ωB97X-D3(BJ) gives gaseous ClO2F (name: fluorodioxochlorine) a Hirshfeld charge on Cl of 0.60 e, a Hirshfeld charge q(O) per atom of -0.22 e and a Hirshfeld charge on F of -0.16 e. ωB97X-D3(BJ) gives gaseous ClO2 (name: chlorine dioxide) a Hirshfeld charge on Cl of 0.48 e, a Hirshfeld charge q(O) per atom of -0.24 e, a Hirshfeld atomic spin population of chlorine of 0.38 and a Hirshfeld spin population on each O atom of 0.31. ωB97X-D3(BJ) gives gaseous ClO3F (name: fluorotrioxochlorine) a Hirshfeld charge on Cl of 0.67 e, a Hirshfeld charge q(O) per atom of -0.20 e and a Hirshfeld charge on F of -0.08 e. ωB97X-D3(BJ) predicts that gaseous ClF2⁻ (singlet, anion of: chlorine difluoride) has a Hirshfeld charge on Cl of -0.14 e and a Hirshfeld charge q(F) per atom of -0.43 e. ωB97X-D3(BJ) gives gaseous ClO2F⁺ (doublet, in loosely held pieces, cation of: fluorodioxochlorine) a Hirshfeld charge on Cl of 0.85 e, a Hirshfeld charge q(O) per atom of 0.04 e, a Hirshfeld charge on F of 0.06 e, a Hirshfeld atomic spin population of chlorine of 0.00, a Hirshfeld spin population on each O atom of 0.00 and a Hirshfeld atomic spin population of fluorine of 1.00.